Calculated properties

In experiments on SiO2 (amorphous, fused silica), the bulk modulus is 36.6 GPa. When β-cristobalite SiO2 in I-42d is calculated with rigid-ion Morse (force field) (remark: doubtful), the bulk modulus K is 131 GPa. When Pb2TiSnO6 in Fm-3m is calculated with SevenNet-0 (machine-learned potential), the bulk modulus K is 165 GPa. When GaAlAsSb in Pmc21 is calculated with PBEsol, the bulk modulus K is 60 GPa. We ran PBEsol on Al4Co2NiPt in Pmm2 and found that its bulk modulus K is 185 GPa. We ran PBEsol on NiSi2Ti in Cmcm and found that its bulk modulus K is 159 GPa. When Cu2Ge3 in P63/mmc is calculated with r2SCAN, the bulk modulus K is 99 GPa. We ran Stillinger-Weber (force field) on Cd2HgS3 in P3m1 and found that its bulk modulus K is 63 GPa. When NiLiAs in F-43m is calculated with PBEsol, the bulk modulus K is 96 GPa. When Al3Mo4 in Fmmm is calculated with PBEsol, the bulk modulus K is 199 GPa. When CN2Zn in P63/mmc is calculated with r2SCAN, the bulk modulus K is 125 GPa. When Ni2Se3 in R-3m is calculated with rVV10, the bulk modulus K is 69 GPa. When Ti2CoSb in P21/m is calculated with PET-OMat-S (machine-learned potential), the bulk modulus K is 115 GPa. We ran PET-OMat-S (machine-learned potential) on CoCu3Ni4 in Cmm2 and found that its bulk modulus K is 180 GPa. When CoHgNi2 in P4/mmm is calculated with PET-OMat-S (machine-learned potential), the bulk modulus K is 144 GPa. When AgGa2S3I in Cm is calculated with r2SCAN, the bulk modulus K is 40 GPa. We ran GFN1-xTB (tight binding) on Al3As6BGa2 in Cm and found that its bulk modulus K is 70 GPa. When Cd3GaLu4 in P4/mmm is calculated with PET-OMAD-S (machine-learned potential), the bulk modulus K is 69 GPa. When Cr2Se2ClI in Pmm2 is calculated with rev-vdW-DF2, the bulk modulus K is 30 GPa. When Co2AgSn4 in R-3m is calculated with HSE06, the bulk modulus K is 95 GPa. When Hf3Sn2Ta in P-3m1 is calculated with r2SCAN, the bulk modulus K is 135 GPa. As measured, Si (Fd-3m) has a bulk modulus of 97.8 GPa (single crystal, 293 K, from single-crystal elastic constants). We ran PET-MAD-S 1.6 (machine-learned potential) on Si in I4/mmm and found that its bulk modulus K is 111 GPa. When Zn2Cd3SSe4 in Imm2 is calculated with PET-MAD-S 1.6+D3(BJ) (machine-learned potential), the bulk modulus K is 57 GPa. We ran PET-OMat-S (machine-learned potential) on Ga2Lu3Mg3Ni in P-62m and found that its bulk modulus K is 64 GPa. When Co4Pt3Ni in Immm is calculated with EAM (force field), the bulk modulus K is 209 GPa.